Q: What does r²SCAN+rVV10 give for a single Cu adatom at an A step (with a square microfacet), with Ta in every second site of its edge, of Cu(111) (remark: the added element's arrangement is assumed)?
A: The E(step foot) − E(terrace) is -0.946 eV.

Task: estimate the r²SCAN+rVV10 result for a single Rh adatom at a B-type step on Rh(111) with In in every other edge site (remark: the adatom is metastable, as it's lower once it enters or rearranges the surface; the slab's magnetism may be an artefact; the added element's arrangement is assumed).
Answer: E(step foot) − E(terrace) -0.877 eV

Task: estimate the RPBE result for a single Ir adatom at a B-type step on Ir(111) with Sb in every other edge site (remark: the adatom is metastable, as it's lower once it enters or rearranges the surface; the added element's arrangement is assumed).
Answer: E(step foot) − E(terrace) -0.753 eV